Task: estimate the PBEsol ΔSCF on r2SCAN geometries result for substitutional Sb next to substitutional Ge (Sb_Si–Ge_Si) in diamond cubic Si (charge +1, atom: Sb with 3 Si at 2.55 Å and 1 Ge at 2.60 Å, part of the defect) (remark: such values missed their lab check, which had only other elements; one k-point can split like atoms by about 0.3 eV).
Answer: Sb 3d XPS chemical shift vs. Sb on the Si site (q = +1) -0.04 eV

Task: estimate the HSE06 ΔSCF on r2SCAN geometries result for Sb on Si's site in β-Si3N4 (space group P63/m) (charge -1, atom: Sb with 4 N at 2.04 to 2.53 Å, part of the defect) (remark: such values missed their lab check, which had only other elements).
Answer: Sb 3d XPS chemical shift vs. Sb on the Si site (q = +1) -2.61 eV

Task: estimate the r2SCAN ΔSCF result for Sb at the La position (Sb_La) in hexagonal La2O3 (space group P-3m1) (charge 0, atom: Sb with 4 O at 2.05 to 2.14 Å, part of the defect) (remark: such values missed their lab check, which had only other elements).
Answer: Sb 3d XPS chemical shift vs. Sb on the La site (q = +2) -0.69 eV, initial-state Sb 3d binding-energy shift with respect to the Sb_La defect with charge +2 -0.70 eV and core-hole screening contribution to the Sb 3d binding-energy shift with respect to substitutional Sb_La with charge +2 0.01 eV

Q: What does PBEsol ΔSCF on r2SCAN geometries give for Sb on In's site in zinc-blende InP (space group F-43m) (charge 0, atom: Sb with 4 P at 2.65 to 2.70 Å, part of the defect) (remark: such values missed their lab check, which had only other elements; one k-point can split like atoms by about 0.3 eV; less sure, as charge may have moved towards the hole)?
A: The Sb 3d XPS chemical shift vs. Sb on the In site (q = +2) is -1.58 eV.

Q: What does HSE06 ΔSCF give for a Sb atom (bonded to 3 Ga at 2.61 to 2.68 Å; 2.1 Å into the GaSb from the interface) in a stack of Al2O3 on Ga-terminated GaSb(001) (remark: atoms' shifts narrowly missed their lab check; one small model of the interface)?
A: The ΔBE(Sb 3d) vs. the GaSb interior mean is -0.52 eV.

Task: estimate the HSE06 ΔSCF on r2SCAN geometries result for Sb at the Ga position (Sb_Ga) in monoclinic Ga2O3 (charge 0, on the Ga site with 6 O at 1.94 to 2.07 Å, atom: Sb with 6 O at 2.12 to 2.37 Å, part of the defect) (remark: such values missed their lab check, which had only other elements).
Answer: Sb 3d XPS chemical shift vs. Sb on the Ga site (q = +2) -2.55 eV